DFT results

At the r2SCAN level, NiCu2Al2 in C2/c shows a magnitude of the Cu quadrupole coupling constant of 11.8 MHz, a max. NQR freq. (Cu) of 6.29 MHz, a principal component of the electric field gradient at the aluminum site of 0.92 ×10²¹ V/m², an Al-site field-gradient asymmetry parameter of 0.69, a magnitude of the Al quadrupole coupling constant of 3.25 MHz and a max. NQR freq. (Al) of 0.905 MHz.